DFT results

Task: estimate the rev-vdW-DF2 result for zinc silicon nitride in R3m (under 5 GPa pressure).
Answer: calculated energy gap 0.79 eV